DFT results

| Crystal | Case | Functional | Remark | Thermochemical threshold energy at 0 K [eV] |
|---|---|---|---|---|
| gas-phase dissociative ionization e⁻ + ZnHMe → ZnMe + H⁺ + 2 e⁻ | - | r2SCAN-D4//ωB97X-D3(BJ) | not checked against measurements | 16.91 |
| gas-phase dissociative electron attachment e⁻ + Nb(NMe2)4 → Nb(NMe2)3⁻ + NMe2 | - | r2SCAN-D4//ωB97X-D3(BJ) | not checked against measurements; a ground state's spin is unsure | 3.10 |
| gas-phase dissociative electron attachment e⁻ + HCOOMe → OCH3⁻ + HCO | parent molecule: methyl formate | PBE0-D3(BJ)//ωB97X-D3(BJ) | not checked against measurements | 2.77 |
| ReO2Cl⁻ formation by electron attachment to gas-phase ReO3Cl with loss of a neutral oxygen atom | - | PBE0-D3(BJ)//ωB97X-D3(BJ) | not checked against measurements | 3.48 |
| gas-phase dissociative electron attachment e⁻ + Hmmp → CH3OCH2C(CH3)2 + OH⁻ | parent molecule: 1-methoxy-2-methyl-2-propanol | CCSD(T)//ωB97X-D3(BJ) | not checked against measurements | 2.39 |
| gas-phase dissociative ionization e⁻ + SiH3Me → SiH3⁺ + CH3 + 2 e⁻ | - | ωB97M-V//ωB97X-D3(BJ) | not checked against measurements | 11.79 |
| the gas-phase dissociative electron attachment e⁻ + LuCl2 → LuCl + Cl⁻ | - | CCSD(T)//ωB97X-D3(BJ) | not checked against measurements | 0.81 |
| the gas-phase dissociative ionization e⁻ + MnH(CO)2 → Mn(CO)2 + H⁺ + 2 e⁻ | - | PBE0-D3(BJ)//ωB97X-D3(BJ) | not checked against measurements; a ground state's spin is unsure | 15.91 |
| gas-phase ion-pair formation e⁻ + Rh(allyl)(CO)3 → Rh(allyl)(CO)2⁻ + CO⁺ + e⁻ | - | r2SCAN-D4//ωB97X-D3(BJ) | not checked against measurements | 13.85 |
| the gas-phase dissociative electron attachment e⁻ + TiHF2 → TiHF⁻ + F | - | r2SCAN-D4//ωB97X-D3(BJ) | not checked against measurements; a ground state's spin is unsure | 5.81 |
| gas-phase dissociative ionization e⁻ + MoCpH(CO) → MoCp(CO)⁺ + H + 2 e⁻ | - | B2GP-PLYP-D3(BJ)//ωB97X-D3(BJ) | not checked against measurements | 9.18 |
| gas-phase dissociative electron attachment e⁻ + GaH(NMe2) → GaH + NMe2⁻ | - | r2SCAN-D4//ωB97X-D3(BJ) | not checked against measurements | 1.29 |
| ion-pair production in the gas phase (e + IrOBr3 → IrBr3⁺ + O⁻ + e) | - | r2SCAN-D4//ωB97X-D3(BJ) | not checked against measurements; a ground state's spin is unsure | 11.63 |
| CH2I + H⁺ + 2e⁻ channel in the electron ionization of gas-phase CH3I | - | ωB97M-V//ωB97X-D3(BJ) | - | 17.74 |
| gas-phase dissociative electron attachment e⁻ + Cu(allyl)2 → Cu(allyl)⁻ (rearranged) + allyl | - | B2GP-PLYP-D3(BJ)//ωB97X-D3(BJ) | not checked against measurements | 0.85 |
| gas-phase ion-pair formation e⁻ + TiH(NHMe)3 → TiH(NHMe)2⁻ + NHMe⁺ (rearranged) + e⁻ | - | PBE0-D3(BJ)//ωB97X-D3(BJ) | not checked against measurements | 9.37 |